Calculated properties

1. CH3NC(CH3)NCH adspecies on the Al termination of NiAl(100): rev-vdW-DF2 shortest C-Al distance (adsorbate C, surface Al) 2.01 angstrom, shortest N-Al distance (adsorbate N, surface Al) 1.97 angstrom, r_max(C–N), adsorbate-internal bonds 1.50 angstrom, length of the C–C bond in the adsorbed state 1.49 angstrom